NiAl (space group Pm-3m), S_{Al} / RPBE (remark: not checked against measurements) / ΔE_f relative to the most stable S site (Ni-rich limit set by E_f = 0 for a native defect) 0.00 eV / ΔE_f relative to the most stable S site (Al-rich limit set by E_f = 0 for a native defect) 0.92 eV / formation energy relative to the most stable S site, at the midpoint of the chemical potential range 0.01 eV
Ru (space group P6_3/mmc), S_{i} / RPBE (remark: not checked against measurements) / defect formation energy relative to the lowest-energy S site 1.80 eV
Rh (space group Fm-3m), interstitial S / PBEsol (remark: not checked against measurements) / defect formation energy relative to the lowest-energy S site 0.96 eV
Al (space group Fm-3m), S_{i} / PBEsol (remark: not checked against measurements; may not be converged with the cell's size) / defect formation energy relative to the lowest-energy S site 1.00 eV